| crystal | symmetry | theory | result |
|---|---|---|---|
| Ca10Pt7Si3 | P63/mcm | r²SCAN | 5d-projected electron count per Pt site in the occupied bands 9.4; centre of gravity of the occupied Pt 5d states with respect to the Fermi energy -3.29 eV; 3p-projected electron count per Si site in the occupied bands 3.5; centre of gravity of the occupied Si 3p states with respect to the Fermi energy -3.04 eV |
| GaIrO4 (gallium iridium oxide) | P2_1/c | r²SCAN | 4s-projected electron count per Ga site in the occupied bands 0.5; centre of gravity of the occupied Ga 4s states with respect to the Fermi energy -6.47 eV; 4p-projected electron count per Ga site in the occupied bands 0.7; centre of gravity of the occupied Ga 4p states with respect to the Fermi energy -4.87 eV; 5d-projected electron count per Ir site in the occupied bands 6.4; centre of gravity of the occupied Ir 5d states with respect to the Fermi energy -4.03 eV |
| Mn-Fe-Ir compound MnFeIr2 | P4/mmm | r²SCAN | 3d-projected electron count per Mn site in the occupied bands 5.5; centre of gravity of the occupied Mn 3d states with respect to the Fermi energy -3.38 eV; 3d-projected electron count per Fe site in the occupied bands 6.4; centre of gravity of the occupied Fe 3d states with respect to the Fermi energy -3.89 eV; 5d-projected electron count per Ir site in the occupied bands 8.1; centre of gravity of the occupied Ir 5d states with respect to the Fermi energy -3.42 eV |
| SrNpBr6 (strontium neptunium bromide) | R-3 | r2SCAN+U | 6d-projected electron count per Np site in the occupied bands 2.2; 5f-projected electron count per Np site in the occupied bands 3.8; centroid of the occupied Np 5f PDOS (E_VBM = 0) -1.06 eV; 4p-projected electron count per Br site in the occupied bands 5.4; centroid of the occupied Br 4p PDOS (E_VBM = 0) -1.24 eV |
| BaCaTe2 (barium calcium telluride) | Pmmn | r2SCAN+rVV10 | 5p-projected electron count per Ba site in the occupied bands 6.0; centroid of the occupied Ba 5p PDOS (E_VBM = 0) -12.67 eV; 5s-projected electron count per Te site in the occupied bands 1.9; centroid of the occupied Te 5s PDOS (E_VBM = 0) -9.65 eV; 5p-projected electron count per Te site in the occupied bands 5.4; centroid of the occupied Te 5p PDOS (E_VBM = 0) -1.29 eV |
| La4CuMn3O12 (lanthanum copper manganese oxide) | P-1 | r2SCAN+U | 3d-projected electron count per Mn site in the occupied bands 4.9; centre of gravity of the occupied Mn 3d states with respect to the Fermi energy -4.57 eV; 2p-projected electron count per O site in the occupied bands 4.9; centre of gravity of the occupied O 2p states with respect to the Fermi energy -3.79 eV |
| KPO2NH | R-3 | r²SCAN | 3p-projected electron count per K site in the occupied bands 6.0; centroid of the occupied K 3p PDOS (E_VBM = 0) -10.95 eV; 3p-projected electron count per P site in the occupied bands 1.3; centroid of the occupied P 3p PDOS (E_VBM = 0) -5.10 eV; 2p-projected electron count per O site in the occupied bands 5.1; centroid of the occupied O 2p PDOS (E_VBM = 0) -1.90 eV |
| Sr2NdCu2GaO7 | Ima2 | r2SCAN+U | 5d-projected electron count per Nd site in the occupied bands 1.3; centroid of the occupied Nd 5d PDOS (E_VBM = 0) -3.15 eV; 3d-projected electron count per Cu site in the occupied bands 9.2; centroid of the occupied Cu 3d PDOS (E_VBM = 0) -3.70 eV; 4s-projected electron count per Ga site in the occupied bands 0.5; centroid of the occupied Ga 4s PDOS (E_VBM = 0) -5.55 eV |